1. a-InGaZnO₄, Ga atom (bonded to 4 O; 3.19 Å from the defect) at interstitial H (charge -1; as a hydroxyl; nearest metals Zn at 2.3 Å, Ga at 2.5 Å, Zn at 2.8 Å, Ga at 2.9 Å and Ga at 3.2 Å): LAK on r²SCAN geometries (remark: such values missed their lab check; a learned potential made the glass; it may ionize in a larger cell; metals trap two of the electrons, and in HSE06 such forms are almost never as stable as charge +1; includes a lasting rearrangement of the glass) ⁷¹Ga NMR quadrupolar coupling parameter C_Q -14.7 MHz